Zn₆SeSTe₄ [I222, #23], -2.4% (010) biaxial strain, out-of-plane dimension fixed / DFT (PBEsol) (remark: without LO-TO splitting) / highest zone-center phonon: 303 cm⁻¹
In5As3Sb2 [Imm2] / DFT (PBEsol) / lowest optical phonon at the zone centre (negative if imaginary): 34.18 cm⁻¹ / mean lattice thermal conductivity at 300 K: 8.785 W/(m K) / mean lattice thermal conductivity at 300 K with a single isotope of each element: 8.803 W/(m K)
Cu₂B₂STe₃ [C2, #5] / r2SCAN+D3(BJ) / electron effective mass: 0.40 electron masses
In2Al3As5 [I-4m2], on the lattice of Ga2Al3As5 / OFR2 / calculated smallest direct gap: 1.275 eV
Pb₃SnSTe₃ [R3m, #160], +1% uniaxial strain parallel to [0001] / DFT (r2SCAN) / volume: 32.3 Å³ per atom
S [P3₂21, #154] / RS-DDH / calculated band gap: 3.89 eV; vs experiment: S (native sulfur, Fddd): band gap 2.6 eV (approximate)
Cd₃In₂GaP₃Se₃ [Cm, #8], at 2 GPa / hybrid DFT (HSE06) / calculated smallest direct gap: 1.568 eV
Zn₂TeSe [Cm, #8] / DFT (PBEsol) / volume: 29.8 Å³ per atom